Simulation summary

the reaction Rh(CH3C(CH2)CH3)(CO)2* → Rh(CO)2* + CH3C(CH2)CH3* on Al/Rh-terminated RhAl(110) / rev-vdW-DF2 (remark: this method puts whole depositions too far uphill) / energy of reaction with all species adsorbed separately: 0.15 eV
hydroxylated m-HfO2(-111) with terminal and bridging OH coverages of 2.3 and 2.3 nm⁻², surface Hf atom (bonded to 6 O, and to C of the adsorbate; 1.5 Å below the adsorbate-free surface's top heavy atom) beside intact adsorbed 1,3-dimethylimidazol-2-ylidene, coverage 0.76 × 10¹⁴ cm⁻² / r2SCAN ΔSCF on r2SCAN+rVV10 geometries (remark: its lab check passed, but had no case like this; less sure for a transition metal in a compound) / EB(Hf 4f7/2) − EB(substrate Hf 4f7/2): 0.10 eV / initial-state term of ΔEB(Hf 4f7/2) relative to the substrate line: 0.07 eV / final-state relaxation term in BE(Hf 4f7/2) − BE(substrate Hf 4f7/2): 0.03 eV
Si, (B_{Si} + Mn_{i}) complex, charge 0, spin 2, about Cs symmetry, nucleus: Mn with 1 B at 2.25 Å and 9 Si at 2.41 to 2.81 Å, part of the defect and with the most spin / PBEsol on HSE06 geometries / spin density integrated over the atom's Voronoi cell: 2.974 electrons
a-In-Zn-O (cation ratio In:Zn = 1:3), O atom (bonded to 2 In and 1 Zn; to 2 In and 2 Zn without the defect; 2.53 Å from the defect) at an O vacancy (charge +2; the missing O was bonded to 2 In and 2 Zn; nearest metals In at 2.2 Å, Zn at 2.5 Å, Zn at 2.5 Å, In at 2.7 Å and In at 3.2 Å) / r2SCAN meta-GGA (remark: not checked against measurements; a learned potential made the glass; without the cell's charged background, about 0.2 eV higher per unit of positive charge; with the core hole its sign may differ) / initial-state O 1s core-level binding energy shift relative to the O average in the defect-free film: -0.02 eV / change in the atom's initial-state O 1s binding energy on introducing the defect: 0.32 eV
Sn dissolved interstitially in amorphous silicon nitride SiN:H with 20% H, q = +3, EF = Eg/2 above the VBM, average of the lowest-energy sites of all cells / PBEsol on r2SCAN geometries (remark: not checked against measurements; the glass is a bond-switching model; charge or spin leaves the guest in some cells; the guest binds to a flaw of the glass in some cells) / solution energy relative to bulk Sn: 5.05 eV / solution energy relative to an isolated Sn atom: 1.48 eV
pristine (0001) facet of α-phase Al2O3, C atom (bonded to H, 2 C and Co; one of 5 alike) of intact adsorbed CoCp(CO)2, coverage 0.73 × 10¹⁴ cm⁻² / PBEsol ΔSCF on r2SCAN+rVV10 geometries (remark: its lab check passed, but had no case like this) / C 1s binding energy (referenced to the vacuum level of the adsorbate-free surface, calibrated to one measured line): 290.96 eV
isolated neutral Sr–Cs atom pair, lowest state found, referenced to the free atoms / scalar-relativistic Hartree-Fock (remark: not checked against measurements) / interatomic potential at 2.4 Å: 5.543 eV / interatomic potential at 2.6 Å: 3.648 eV / interatomic potential at 2.8 Å: 2.526 eV / interatomic potential at 3 Å: 1.820 eV / interatomic potential at 3.25 Å: 1.250 eV / interatomic potential at 3.5 Å: 0.879 eV
added Cu atom in a-InGaZnO4, total cell charge +2, mean over cells of the lowest-energy site / r2SCAN meta-GGA (remark: this method missed its lab check; a learned potential made the glass) / minimum interatomic distance to Cu: 1.89 angstrom
an O vacancy near the interface of amorphous Al2O3 on β-Ga2O3(-201), 1.0 Å into the amorphous Al2O3 from interface 2, at a site bonded to 3 Al / HISS (remark: one site in one model; shallow levels aren't counted; a lower structure may be missing) / stable charge across the gap of β-Ga2O3: 2 e
free-standing (001) slab of polar orthorhombic (Pca21) HfO2 with 6 cation layers, polar along c, 1×2 in-plane supercell, 2 ion pairs adsorbed (OH⁻ on the positive side, H⁺ on the negative side), 1 substitutional beryllium on hafnium sites and 1 oxygen vacancy per 52 Å² supercell, dopants in the cation plane nearest the negative polar surface / one-shot HSE06 on r2SCAN+rVV10 orbitals and geometries (remark: not checked against measurements; includes a lasting rearrangement of the host) / solution energy (taking up wurtzite BeO and giving off monoclinic HfO2): -0.190 eV per Be
elementary step CH_ads → C_ads + H_ads at the Si-terminated Mo5Si3(110) surface / rev-vdW-DF2 (remark: not checked against measurements) / energy of reaction with all species adsorbed separately: 0.64 eV
4H-SiC(0001) with a single hydrogen atom chemisorbed on each first-layer Si atom, etch step (*C)3SiH + HF(g) → (*C)2SiHF + *CH (HF breaking the Si-C back bond), simulation cell of 0.98 nm² / r2SCAN+rVV10 (remark: not checked against measurements; on the hexagonally stacked one of this polytype's two terraces) / adsorption energy of the pre-reaction complex (negative if exothermic): -0.10 eV / product energy relative to the separated reactants: 0.49 eV
interstitial O2 molecule in amorphous In-Ga-Zn oxide (In:Ga:Zn = 4:2:3), at a site beside a void where it rests at charge 0 as a triplet O2 molecule, with O bonded to Zn at 2.35 Å, and O bonded to Zn at 2.41 Å / HISS (remark: a learned potential made the glass; not checked against measurements, and a related check on crystals missed; one site in one model) / E_CBM - E(0/2-): 0.53 eV / E_CBM - E(0/-): 0.93 eV / E_CBM - E(-/2-): 0.13 eV
a-In–Ga–Zn–O with cation ratio In:Ga:Zn = 1:4:1, O atom (of a hydroxyl; neighbours Ga at 1.92 Å (which has 5 O), Ga at 2.04 Å (5 O), In at 2.55 Å (6 O); H at 0.991 Å; 0.99 Å from the defect) at interstitial H (charge -1; as a hydroxyl; nearest metals Ga at 2.4 Å, Ga at 2.5 Å, In at 2.6 Å, Ga at 2.7 Å and In at 2.9 Å) / LAK on r2SCAN geometries (remark: such values missed their lab check; a learned potential made the glass; metals trap two of the electrons, and in HSE06 such forms are almost never as stable as charge +1; includes a lasting rearrangement of the glass; the sign means little, as η is near 1) / C_Q(¹⁷O): -4.78 MHz / EFG tensor asymmetry: 0.89
HCO adsorbed on O-precovered Mo(110) with 10.7 O atoms per nm², in-plane cell area 1.12 nm² / RPBE//rev-vdW-DF2 (remark: the same calculation in rev-vdW-DF2 missed its lab check on clean surfaces; the layer has a lower arrangement that the search missed) / formation energy referenced to gas-phase CH4, H2O and H2: 1.47 eV / change in adsorption energy relative to the clean surface (positive = weaker binding): 0.51 eV
underdense amorphous InGaZnO4 of density 5.53 g/cm³, O atom (bonded to 1 In and 2 Ga; 3.13 Å from the defect) at an O vacancy (charge +2; the missing O was bonded to 1 Ga and 2 Zn; nearest metals Zn at 2.3 Å, Ga at 2.3 Å, Ga at 3.0 Å, Zn at 3.2 Å and Ga at 3.8 Å) / HSE06 on r2SCAN geometries (remark: such values missed their lab check; a learned potential made the glass; includes a lasting rearrangement of the glass) / C_Q(¹⁷O): 5.24 MHz
a-Ga-Zn-O (cation ratio Ga:Zn = 2:1), O atom (bonded to 1 Ga and 2 Zn; 3.79 Å from the defect) at an O vacancy holding two H (charge +2; as one H on metal and a hydroxyl; the missing O was bonded to 3 Ga; nearest metals Ga at 1.6 Å, Ga at 2.0 Å, Ga at 2.3 Å, Zn at 3.1 Å and Ga at 3.2 Å) / HSE06 on r2SCAN geometries (remark: such values missed their lab check; a learned potential made the glass) / C_Q(¹⁷O): 5.52 MHz
reaction 6/13 Al3Ta(s) + Al(CH3)2Cl(g) → 0.5128 Al4C3(s) + 1/3 AlCl3(s) + 6/13 TaC(s) + 3 H2(g) / optB88-vdW//rev-vdW-DF2 (remark: this method missed its lab check, putting depositions too far uphill) / ZPE-uncorrected reaction energy (electronic energies only): -0.47 eV / reaction free energy at 200 °C with each gas at 1 bar: -1.57 eV / reaction free energy at 300 °C with each gas at 1 bar: -1.69 eV / reaction free energy at 400 °C with each gas at 1 bar: -1.81 eV
surface reaction Al(CH3)2(ads) + WOF4(ads) → Al(CH3)2F(ads) + WOF3(ads) on W(110) / optB88-vdW//rev-vdW-DF2 (remark: the same calculation in rev-vdW-DF2 missed its lab check; only an estimate, as no saddle converged; the top lies below the separated reactants or products) / reaction barrier referenced to the separately adsorbed reactants: -0.04 eV
an isolated pair of neutral Cr and Ir atoms, lowest electronic state found, classical scattering by the repulsive part of the potential, by centre-of-mass energy / scalar-relativistic r2SCAN (remark: not checked against measurements) / σm at 100 eV: 3.99 Å² / σm at 300 eV: 2.65 Å² / σm at 1000 eV: 1.55 Å² / σm at 3000 eV: 0.852 Å²
free-standing monolayer 1H-MoS2 with a 21.8°, S-S-bonded 5-7 tilt boundary and one adsorbed Ga atom, adsorbed state, relaxed / r2SCAN+rVV10 / Bader effective charge of Ga, positive for electron loss: 0.67 e / distance of closest approach between Ga and S atoms: 2.65 angstrom
arsenic-doped germanium (Fd-3m) with a substitutional dopant concentration of 8.1×10²⁰ cm⁻³ (1.85 at.%), periodically repeated neutral dopants, lattice constants fixed at the undoped r2SCAN values, no SOC, L-point conduction band edge / TASK on r2SCAN geometries (remark: the same calculation in HSE06 missed its lab check; the band edge that is followed isn't the host's outermost in this method) / calculated shift in band-gap energy when the undoped host is given as many electrons, balanced by a uniform positive background charge: -0.014 eV
a-In–Ga–Zn–O with cation ratio In:Ga:Zn = 5:1:6, O atom (neighbours Zn at 1.99 Å (which has 4 O), In at 2.22 Å (6 O), In at 2.22 Å (3 O), In at 2.27 Å (5 O); 3.18 Å from the defect) at an O vacancy (charge +1; the missing O was bonded to 1 In and 3 Zn; nearest metals In at 2.0 Å, Zn at 2.4 Å, Zn at 2.5 Å, Zn at 2.7 Å and Zn at 3.7 Å) / r2SCAN meta-GGA (remark: not checked against measurements; a learned potential made the glass; this form is never the stable one in HSE06) / isotropic hyperfine interaction constant of the ¹⁷O nucleus: -36.1 MHz / smallest-magnitude principal component of the oxygen-17 hyperfine interaction: -25.6 MHz / principal ¹⁷O hyperfine coupling constant of intermediate magnitude: -25.8 MHz / principal value of A(¹⁷O) with the largest magnitude: -56.9 MHz
TMGa adsorbed on the clean Pd(111) surface, coverage 0.95 per nm², reacted: split into GaCH3 (on Pd) and 2 × CH3 (on Pd), 2 Ga-C bonds opened / vdW-DF2 (remark: the same calculation in r2SCAN+rVV10 missed its lab check) / reactive adsorption energy from the gas (negative if exothermic): -1.98 eV
the gas-phase ligand exchange Al(C2H5)3 + Si2H6 → AlH(C2H5)2 + CH3CH2SiH2SiH3 / ωB97X-D3(BJ) / length of the newly formed Al–H bond in the first product: 1.60 angstrom / Al-H Mayer BO (bond formed, product 1): 0.95 / q_Hirshfeld(Al) in product 1: 0.54 e / length of the new silicon–carbon bond in the second reaction product: 1.88 angstrom / Si–C Mayer bond order in the second product (new bond): 1.07 / Hirshfeld charge of the reaction-site Si atom in the second product: 0.23 e
C [Fd-3m], interstitial Fe, charge -2, no free-carrier scattering, 1e20 defects/cm³ / r2SCAN + T-matrix and Boltzmann transport (remark: this method missed its lab check on dopants that give free carriers) / kL (T = 200 K): 785 W/m·K / kL (T = 400 K): 332 W/m·K / kL (T = 600 K): 288 W/m·K
β-Si3N4, point defect Se_{N}, N site with 3 Si ligands, mean bond length 1.73 Å, net spin moment 1 μB when the charge is +2 and 0 μB when it is +1, metastable geometry at charge +1 / DD-r2SCAN + one-dimensional multiphonon theory with HSE06 coupling (remark: such values missed their lab check badly, and real capture can be far faster) / hole capture cross section by direct multiphonon emission at room temperature for the defect in charge state +1: 3.3e-18 cm²
Ti2N [P4_2/mnm, No. 136], cobalt interstitial migration / PBEsol on r2SCAN geometries (remark: not checked against measurements) / migration energy along [001]: 0.44 eV / Em (3D): 2.55 eV / solution energy at the highest saddle point, relative to bulk Co: 3.11 eV
gaseous GaMe2(dmp), name: (3-dimethylaminopropyl)dimethylgallium / binary-encounter-Bethe (BEB) theory on Hartree-Fock orbitals with an ωB97M-V threshold (remark: not checked against measurements) / maximum total electron ionization cross section σ_max: 24.1 Å² / electron energy at the ionization cross section maximum: 76 eV
reaction COH* → OH* + C* on Sc/Si-terminated ScSi(010) (axes c < a < b) / harmonic transition-state theory on RPBE//rev-vdW-DF2 (remark: the program warned about an electronic state; no saddle, as the path falls straight to the products) / log10 k_fwd (s⁻¹) at 200 °C: 12.4 / log10 k_fwd (s⁻¹) at 300 °C: 12.4 / log10 k_fwd (s⁻¹) at 400 °C: 12.4
F on O's site in a stack of amorphous HfO2 between TiN(001) electrodes, interface #1, 2.0 Å from the electrode's outermost atomic layer, first shell of 2 Hf and 1 Ti, 8.6×10¹³/cm² / r2SCAN meta-GGA (remark: one site in one model; only its sign was checked against measurements) / ΔΦB,n (> 0 when the effective work function increases): -0.14 eV
the gas-phase dissociative ionization e⁻ + SiF(NH3) → Si(NH3) + F⁺ + 2 e⁻ / r2SCAN-D4//ωB97X-D3(BJ) (remark: not checked against measurements) / 0 K thermochemical threshold energy: 23.36 eV